DFT results

At the r²SCAN level, Mn$_3$IrH (P$\bar{4}$m2, No. 115) shows a mean atomic volume of 11.5 A^3/atom.